Computed values

rev-vdW-DF2 predicts that the reaction Ru(Me-amd)(CO)* → Ru(Me-amd)* + CO* on Ru(10-11) (Me-amd: N,N'-dimethylacetamidinate) has a ruthenium-carbon distance in the activated complex (bond being broken) of 2.92 Å, an imaginary frequency of the transition state (magnitude, rigid slab) of 50 cm^-1, a total net Bader charge of the adsorbed species in the TS geometry of -0.89 e and a ZPE difference between transition state and initial state of -0.03 eV.

rev-vdW-DF2 predicts that the reaction Ru(CH2C(CH)CH2)* → Ru* + CH2C(CH)CH2* on Ru/Si-terminated CsCl-type RuSi(110) has a ruthenium-carbon distance in the activated complex (bond being broken) of 2.47 Å, an imaginary frequency of the transition state (magnitude, rigid slab) of 135 cm^-1, a total net Bader charge of the adsorbed species in the TS geometry of -2.00 e and a ZPE difference between transition state and initial state of -0.06 eV.

rev-vdW-DF2 gives the splitting of RuCl(CO)* into RuCl* and CO* on the aluminum-terminated (100) face of RuAl already carrying 5.6 adsorbed carbon atoms per square nanometer (1.07 nm² cell) (remark: the barrier may be too high, as the path starts above the reactants' lowest state; the surface itself rearranges; the layer rearranges into a higher form than its reference, and a lower one may exist; the barrier may be too low, as DFT didn't follow the whole path) a ruthenium-carbon distance in the activated complex (bond being broken) of 2.69 Å, an imaginary frequency of the transition state (magnitude, rigid slab) of 106 cm^-1, a total net Bader charge of the adsorbed species in the TS geometry of -2.66 e and a ZPE difference between transition state and initial state of -0.04 eV.